{"compound": "transition state in the aqueous oxidation of the Ge-H bond of GeH2(GeH3)-H (a cluster model of germanium) by H2O2 with HCl", "system": "3 further explicit waters, etchant at 1 mol/L, its parts already together, one-step oxidation; at this point: Ge-O forms, H-O forms, Ge-H breaks and O-O breaks", "method": "ωB97M-V/SMD//B3LYP-D4", "remark": "probably too high, as this functional overestimates saddles with a long O-O bond", "Ge-H Wiberg bond order (bond to the leaving group)": 0.70, "IAO partial charge of the central Ge [e]": 0.34, "intrinsic atomic orbital (IAO) charge of the departing hydrogen [e]": -0.01, "WBI(Ge–O, forming)": 0.11}